Calculated properties

CrZn4(110) in I4/m, 8.4 Å thick layer / PBEsol+DMFT / max. long-lived d moment (PM state): 3.617 Bohr magnetons / largest unscreened (instantaneous) d-shell local moment: 3.789 Bohr magnetons
Ir2MnTe6(010) in C2/m, 4.0 Å thick layer / PBEsol+DMFT / max. long-lived d moment (PM state): 4.025 Bohr magnetons / largest unscreened (instantaneous) d-shell local moment: 4.104 Bohr magnetons
hexagonal close-packed Ni, Au_Ni, 1 of 36 replaced / PBEsol+DMFT / max. long-lived d moment (PM state): 0.350 Bohr magnetons / largest unscreened (instantaneous) d-shell local moment: 1.044 Bohr magnetons
D019 Fe3Ge in P6_3/mmc, Mn_Fe, 1 of 18 replaced / PBEsol+DMFT / max. long-lived d moment (PM state): 2.119 Bohr magnetons / largest unscreened (instantaneous) d-shell local moment: 2.734 Bohr magnetons
Pd2PtF9 in P321 / PBEsol+DMFT / max. long-lived d moment (PM state): 0.925 Bohr magnetons / largest unscreened (instantaneous) d-shell local moment: 1.417 Bohr magnetons / quasiparticle mass enhancement 1/Z: 3.726
Au2Pd3Sn2 in C2/m / PBEsol+DMFT / max. long-lived d moment (PM state): 0.000 Bohr magnetons / largest unscreened (instantaneous) d-shell local moment: 0.651 Bohr magnetons
half-Heusler ZrPdGe / PBEsol+DMFT / max. long-lived d moment (PM state): 0.000 Bohr magnetons / largest unscreened (instantaneous) d-shell local moment: 0.846 Bohr magnetons
Ti4C2SSe in P-6m2, F_S, 1 of 4 replaced / PBEsol+DMFT / max. long-lived d moment (PM state): 0.094 Bohr magnetons / largest unscreened (instantaneous) d-shell local moment: 1.561 Bohr magnetons